{"formula": "HfMg2O4", "sg": "No. 141", "xc": "MS-B86bl", "computed largest gap near EF [eV]": 4.833, "computed energy gap between occupied and unoccupied states [eV]": 4.833}
{"formula": "Co6IrNi5 (001) surface", "sg": "No. 71", "case": "5.2 Å film", "xc": "DFT-PBEsol", "magnetization M [μ_B/atom]": 1.22}
{"formula": "Al8AsN4P3", "sg": "No. 8", "xc": "DFT-r2SCAN", "formation enthalpy [eV/atom]": -0.88}
{"formula": "ordered Ba0.5Sr1.5Zn", "sg": "No. 12", "case": "neutral Zn vacancy (V(Zn)) (site 1 of 2), 36-atom cell, from the pure elements", "xc": "DFT-PBEsol", "formation enthalpy [eV]": 0.61}
{"formula": "CoV15", "sg": "No. 65", "case": "neutral vanadium vacancy (Vac(V)) (site 2 of 7), 32-atom cell, Co-rich", "xc": "r²SCAN+rVV10", "formation enthalpy [eV]": 3.13}
{"formula": "chalcopyrite GeSb2Zn", "sg": "No. 122", "xc": "MACE-MPA-0 (machine-learned potential)", "shear modulus (VRH average) [GPa]": 15.43, "VRH-averaged elastic modulus E [GPa]": 41.79, "elastic stiffness coefficient c11 [GPa]": 57.68, "elastic stiffness coefficient c12 [GPa]": 42.27, "elastic stiffness coefficient c13 [GPa]": 42.05, "elastic stiffness coefficient c33 [GPa]": 62.24}
{"formula": "Al5GaN4P2", "sg": "No. 8", "case": "Si substitutional on P (Si(P)) (site 2 of 2), 1 in 8", "xc": "DFT-PBEsol", "remark": "doubtful", "net spin magnetisation per cell [μB]": 0.333, "largest local magnetic moment (spin contribution) [μB]": 0.067}
{"formula": "Al2Cs2O7Sb2", "sg": "No. 164", "xc": "PET-OMat-S (machine-learned potential)", "cell volume per atom [Å³ per atom]": 20.6}
{"formula": "Co2SnZr2", "case": "(100) film, about 11 Å thick (on the ordered crystal's own axes), with Mn for the outermost Co", "xc": "DFT-HSE06", "computed electronic band gap [eV]": 0.00}
{"formula": "B-O5Ta2", "case": "Ge substitutional on Ta (Ge(Ta)), 1 in 8", "xc": "revPBE0", "remark": "doubtful", "computed largest gap near EF [eV]": 3.088, "measured": "undoped O5Ta2 (phase not stated): band gap = 4.0 eV"}
{"formula": "SrCaSi4", "sg": "P-3m1", "xc": "PET-OMat-S (machine-learned potential)", "cell volume per atom [Å³ per atom]": 22.5}
{"formula": "HgMgTe3Zn", "sg": "No. 44", "xc": "AM05", "cell volume per atom [Å³ per atom]": 32.8}
{"formula": "MoReS3Te", "sg": "No. 31", "case": "sheet, 1 layer", "xc": "rVV10", "remark": "doubtful", "E_vac − EF [eV]": 4.79}
{"formula": "alpha-Po (311) surface", "case": "6.0 Å film", "xc": "DFT-r2SCAN", "⟨dNN⟩ [angstrom]": 3.106, "slab thickness between the outermost nuclei [angstrom]": 3.994, "smallest interatomic separation [angstrom]": 3.055}
{"formula": "Ba2In2O5", "sg": "P4/mmm", "xc": "r²SCAN+rVV10", "formation enthalpy [eV/atom]": -2.34}
{"formula": "Al2Fe", "sg": "No. 227", "case": "Sn substitutional on Al (Sn(Al)) (14-fold site), 1 in 16", "xc": "DFT-PBEsol", "cell length a [angstrom]": 10.89, "mean distance between the dopant and its 14 nearest neighbours [angstrom]": 2.861, "volumetric strain based on volume per atom [%]": 2.232}
{"formula": "CoRu3Si4Y2", "sg": "No. 115", "case": "Fe substitutional on Co (Fe(Co)), 1 in 4", "xc": "DFT-PBEsol", "energy of substitution [eV]": 0.36}
{"formula": "AlMnPtRh", "sg": "No. 216", "xc": "DFT-PBEsol", "remark": "without LO-TO splitting", "highest Γ-point phonon frequency [1/cm]": 289}
{"formula": "TiRuIrAl", "case": "(110) film, about 11 Å thick, with Tl for the outermost Al", "xc": "DFT-PBEsol", "D(E) averaged from about 0.2 eV below to about 0.2 eV above EF [states/eV per atom]": 0.590}
{"formula": "Nb6TaZr", "sg": "No. 38", "xc": "MACE-MPA-0 (machine-learned potential)", "cell volume per atom [Å³ per atom]": 18.8}
{"formula": "BaHAt", "sg": "P4/nmm", "xc": "PET-MAD-S 1.6 (machine-learned potential)", "remark": "without LO-TO splitting", "highest Γ-point phonon frequency [1/cm]": 779}
{"formula": "AlO4P", "sg": "No. 63", "case": "Sn substitutional on P (Sn(P)), 1 in 8", "xc": "DFT-r2SCAN", "remark": "doubtful", "energy of substitution [eV]": 7.07}
{"formula": "Ga3Al5As8", "sg": "Pmm2", "xc": "DFT-r2SCAN", "cell length a [angstrom]": 4.014, "lattice parameter b [angstrom]": 8.025, "c [angstrom]": 11.34}
{"formula": "Cs4O4Ru", "sg": "No. 12", "xc": "DFT-r2SCAN", "cell volume per atom [Å³ per atom]": 24.7}
{"formula": "HfS2Se2V", "sg": "No. 8", "xc": "r²SCAN+D3(BJ)-ATM", "formation enthalpy [eV/atom]": -1.29}
{"formula": "MnCo2Al", "sg": "Fm-3m", "case": "(110) surface, 8.0 Å film", "xc": "BEEF-vdW", "remark": "doubtful: it includes the strain energy of another functional's geometry", "γ_surf [J/m2]": 2.48}
{"formula": "In3Sn3Se8", "sg": "R-3m", "case": "neutral Sn-on-Se antisite (next to 2 In and 2 Sn), 28-atom cell", "xc": "DFT-PBEsol", "D(E) averaged from about 0.4 eV below to about 0.4 eV above EF [states/eV per atom]": 0.195}
{"formula": "Pb3S3SeSn (11-20) surface", "sg": "No. 160", "case": "6.3 Å film", "xc": "DFT-PBEsol", "remark": "doubtful: the cell's symmetry or starting geometry may have kept it from a lower structure", "E_vac − E_VBM [eV]": 4.31}
{"formula": "Cu2O4Y", "sg": "No. 15", "case": "Cd substitutional on Cu (Cd(Cu)), 1 in 8", "xc": "TM", "remark": "doubtful: it includes the strain energy of another functional's geometry", "energy of substitution [eV]": -0.18}
{"formula": "Nb2Si6W", "sg": "No. 21", "case": "neutral Nb on the W site (Nb(W)), 36-atom cell", "xc": "DFT-r2SCAN", "mean outward NN displacement Δr around the defect [angstrom]": 0.013, "displacement d_max of the most displaced host atom [angstrom]": 0.015}
{"formula": "2H-GaP", "case": "Rh substitutional on Ga (Rh(Ga)), 1 in 18", "xc": "PBEsol+DMFT", "largest persistent d-electron local moment in the paramagnet [μB]": 0.188, "maximum instantaneous local moment of a d shell [μB]": 1.157}
{"formula": "As2OS2", "sg": "P1", "case": "neutral As vacancy (site 4 of 4), 30-atom cell, from the pure elements", "xc": "HSE06+D3(BJ)", "remark": "doubtful: it includes the strain energy of another functional's geometry", "formation enthalpy [eV]": 1.75}